Computed values

RPBE//r²SCAN+rVV10 gives the reaction N(surface) + 3 HF(g) → 3 F(surface) + NH3(g) on initially bare AlN(10-10), after replacing 1.1 N per nm² by 3 F each (A = 0.93 nm² per surface cell) (remark: not checked against measurements) an average ΔE of reaction over the coverage range from zero to the present coverage of -6.22 eV.
rev-vdW-DF2//r²SCAN+rVV10 predicts that the reaction HCl(g) → HCl(surface, split or whole) on hydroxylated m-HfO2(001) (7.6 bridging OH/nm²) after adsorption of 7.6 HCl/nm² (A = 1.05 nm² per surface cell) (remark: not checked against measurements) has an average ΔE of reaction over the coverage range from zero to the present coverage of -0.86 eV and a ΔE_r averaged over the coverage interval starting at 5.7 nm⁻² and ending at this coverage of -0.39 eV.
RPBE//r²SCAN+rVV10 gives the reaction HF(g) → HF(surface, split or whole) on hydroxylated m-ZrO2(-111) (4.5 bridging OH/nm²) after adsorption of 4.5 HF/nm² (A = 1.33 nm² per surface cell) (remark: not checked against measurements; a rebuilt layer, which a real surface needn't reach) an average ΔE of reaction over the coverage range from zero to the present coverage of -1.22 eV and a ΔE_r averaged over the coverage interval starting at 3.0 nm⁻² and ending at this coverage of -1.17 eV.
HSE06//r²SCAN+rVV10 predicts that the reaction OH(surface) + HCl(g) → Cl(surface) + H2O(g) on Cl-exchanged OH,H-co-terminated Si(100)-(2×1) (one OH and one H per dimer, every OH on the same side of the row) with 0.8 OH per nm² converted to Cl (A = 1.18 nm² per surface cell) (remark: r2SCAN+rVV10 missed its lab check on metals) has an average ΔE of reaction over the coverage range from zero to the present coverage of -0.19 eV.
RPBE//r²SCAN+rVV10 predicts that the reaction HI(g) → I(surface) + 1/2 H2(g) on I-adsorbed Cu(110) (θ = 11.2 I/nm², initially adsorbate-free surface) (A = 0.72 nm² per surface cell) (remark: r2SCAN+rVV10 missed its lab check; a rebuilt layer, which a real surface needn't reach) has an average ΔE of reaction over the coverage range from zero to the present coverage of -0.71 eV.
RPBE//r²SCAN+rVV10 gives the reaction O(surface) + 2 HCl(g) → 2 Cl(surface) + H2O(g) on rearranged form of bare β-Ga2O3(010), after replacing 5.1 O per nm² by 2 Cl each (1.37 nm² cell) (remark: not checked against measurements; a rebuilt layer, which a real surface needn't reach) an average ΔE of reaction over the coverage range from zero to the present coverage of -1.13 eV and a ΔE_r averaged over the coverage interval starting at 2.9 nm⁻² and ending at this coverage of -0.61 eV.
RPBE//r²SCAN+rVV10 gives the reaction 1/2 Cl2(g) → Cl(surface) on slab of Mo(110) with preadsorbed O (0.50 ML, 2×1 pattern, threefold hollow positions) and 10.7 Cl atoms subsequently adsorbed per nm² (A = 1.12 nm² per surface cell) (remark: r2SCAN+rVV10 missed its lab check; a rebuilt layer, which a real surface needn't reach) an average ΔE of reaction over the coverage range from zero to the present coverage of -1.18 eV and a ΔE_r averaged over the coverage interval starting at 7.2 nm⁻² and ending at this coverage of -1.00 eV.
r²SCAN+rVV10 gives the reaction HCl(g) → HCl(surface, split or whole) on originally adsorbate-free Ge(100) with buckled dimer rows in p(2×2) order, with 1.6 HCl nm⁻² added by adsorption (A = 1.28 nm² per surface cell) (remark: this method missed its lab check on metals) an average ΔE of reaction over the coverage range from zero to the present coverage of -1.97 eV and a ΔE_r averaged over the coverage interval starting at 0.8 nm⁻² and ending at this coverage of -2.00 eV.
RPBE//r²SCAN+rVV10 predicts that the reaction HF(g) → HF(surface, split or whole) on rearranged form of amorphous SiO2 with OH, after adsorbing 2.8 HF per nm² (1.45 nm² cell) (remark: not checked against measurements; a rebuilt layer, which a real surface needn't reach; one patch of a glass that a learned potential made) has an average ΔE of reaction over the coverage range from zero to the present coverage of -0.58 eV and a ΔE_r averaged over the coverage interval starting at 1.4 nm⁻² and ending at this coverage of -0.46 eV.
RPBE//r²SCAN+rVV10 predicts that the reaction F(g) → F(surface) on initially bare Al(111), after adsorbing 14.5 F per nm² (0.83 nm² cell) (remark: r2SCAN+rVV10 missed its lab check; a rebuilt layer, which a real surface needn't reach) has an average ΔE of reaction over the coverage range from zero to the present coverage of -5.13 eV.
RPBE//r²SCAN+rVV10 predicts that the reaction HBr(g) → HBr(surface, split or whole) on initially bare MgO(100), after adsorbing 0.7 HBr per nm² (1.41 nm² cell) (remark: not checked against measurements) has an average ΔE of reaction over the coverage range from zero to the present coverage of -0.92 eV.
RPBE//r²SCAN+rVV10 gives the reaction 1/2 Cl2(g) → Cl(surface) on initially bare β-Si3N4(10-10), after adsorbing 4.5 Cl per nm² (1.32 nm² cell) (remark: not checked against measurements; a rebuilt layer, which a real surface needn't reach) an average ΔE of reaction over the coverage range from zero to the present coverage of -2.25 eV and a ΔE_r averaged over the coverage interval starting at 3.0 nm⁻² and ending at this coverage of -1.02 eV.
RPBE//r²SCAN+rVV10 gives the reaction H(g) → H(surface) on H-adsorbed Ru(0001) (θ = 23.8 H/nm², initially adsorbate-free surface) (A = 0.76 nm² per surface cell) (remark: r2SCAN+rVV10 missed its lab check) an average ΔE of reaction over the coverage range from zero to the present coverage of -2.40 eV.
HSE06//r²SCAN+rVV10 predicts that the reaction OH(surface) + 1/2 F2(g) → F(surface) + 1/2 O2(g) + 1/2 H2(g) on GaN(0001), with OH on three in four of the top Ga atoms and H2O on the rest, after replacing 2.9 OH per nm² by F (1.05 nm² cell) (remark: not checked against measurements; the polar slab has an unscreened field; the starting surface has a lower form) has an average ΔE of reaction over the coverage range from zero to the present coverage of -0.66 eV.
rev-vdW-DF2//r²SCAN+rVV10 predicts that the reaction 1/2 Cl2(g) → Cl(surface) on Cl-adsorbed Ni(111) (θ = 4.8 Cl/nm², initially adsorbate-free surface) (A = 0.62 nm² per surface cell) (remark: r2SCAN+rVV10 missed its lab check; its electronic state is in doubt) has an average ΔE of reaction over the coverage range from zero to the present coverage of -2.19 eV and a ΔE_r averaged over the coverage interval starting at 1.6 nm⁻² and ending at this coverage of -2.19 eV.
HSE06//r²SCAN+rVV10 gives the reaction 1/2 H2(g) → H(surface) on initially bare amorphous InGaZnO4, after adsorbing 12.0 H per nm² (1.16 nm² cell) (remark: not checked against measurements; a rebuilt layer, which a real surface needn't reach; one patch of a glass that a learned potential made) an average ΔE of reaction over the coverage range from zero to the present coverage of -0.40 eV and a ΔE_r averaged over the coverage interval starting at 6.9 nm⁻² and ending at this coverage of -0.23 eV.